Simulation summary

Formula & Space group & Case & Theory & Result \\
\hline
ordered HgSe0.4Te0.6 & R3m & with the lattice vectors of Cd5Se2Te3 & r2SCAN+rVV10 & computed VBM–CBM gap 0.00 eV \\
Nb5Ag & P4/mmm & with the lattice vectors of Nb5Cu & LDA & N(E) within ~0.2 eV of EF 0.906 states/eV per atom \\
ordered Hg0.25Zn0.75Se0.25Te0.75 & P3m1 & - & Stillinger-Weber (force field) & softest optical mode frequency at q = 0 (negative if unstable) 34.55 cm^-1 \\
HfTa2WC4 & Pmm2 & - & r2SCAN & formation enthalpy -0.61 eV per atom \\